Simulation summary

| formula | space group | system | functional | remark | orientationally averaged effective hole mass (harmonic average) [m0] |
|---|---|---|---|---|---|
| Ga4Br7 | R-3m | - | DFT (r2SCAN) | doubtful | 2.481 |
| defect chalcopyrite CdIn2Te4 | I-4 | +0.8% uniaxial strain along [001] | DFT-LDA | - | 0.148 |
| InB2AlP4 | Amm2 | uniaxially strained by -1% along [001] | DFT (PBEsol) | doubtful: the gap is so narrow that the bands may be inverted | 0.259 |
| zinc metavanadate (ZnV2O6) | C2 | ε_biax = +1.6% in the (001) plane | DFT (r2SCAN) | doubtful: this method may have relaxed the cell to another structure than the given one | 2.196 |